Calculated properties

transition-state theory on ωB97M-V//PBE0-D3(BJ) gives the gas-phase reaction VCl4 + HF → VFCl3 + HCl (remark: not checked against measurements; the barrier from the reactants' complex may be much higher) a log10(k′/s⁻¹), with k′ the pseudo-first-order rate constant at 100 Pa co-reactant and 200 °C of -1.9, a log10(k′/s⁻¹), with k′ the pseudo-first-order rate constant at 100 Pa co-reactant and 300 °C of -1.0 and a log10(k′/s⁻¹), with k′ the pseudo-first-order rate constant at 100 Pa co-reactant and 400 °C of -0.4. HISS predicts that C_{O} in m-hafnia (O site with Hf coordination number 3 and average bond distance 2.08 Å, supercell moment 1 μB for charge +3, 0 μB for charge +2) (remark: it has rearranged away from the named sites; one charge is never the lowest (negative U); the spin is unsure; such barriers missed their lab check, and real ones can be far lower) has an electron capture barrier E_b (classical, CCD, initial charge state q = +3) of 0.85 eV and a Marcus barrier for conduction-band electron capture by the +3 charge state of 0.61 eV.